DFT results

A sheet of WSSe was studied in PBE, where its in-plane ⟨Y2D⟩ equals 126.9 N/m.